DFT results

single Ni atom on free-standing graphene with a divacancy whose rim is decorated with one H on each of its 4 atoms
functional: rev-vdW-DF2 on r2SCAN+rVV10 geometries
remark: the same calculation in r2SCAN+rVV10 missed its lab check
depth of the deepest binding site below the free-atom energy (positive if bound): 2.33 eV
ETS − E_free atom for penetration through the sheet: -1.58 eV
energy of the lowest-energy site referenced to the adatom on the pristine sheet: -0.82 eV
transition-state energy of through-layer migration, adatom on the pristine layer as reference: -0.07 eV